Ta segregated at the Σ3 (112)[1-10] symmetric tilt grain boundary in fcc Rh, solute concentration at the boundary of 1 atom/0.71 nm² by r2SCAN (remark: this method missed its lab check) -> segregation energy from a substitutional site in bulk Rh (negative if bound) (most stable site) 0.10 eV